Calculated properties

monoclinic Al₂S₂Se (space group Cc) by r2SCAN+SOC => hole effective mass m_h* harmonically averaged over directions 1.653 mₑ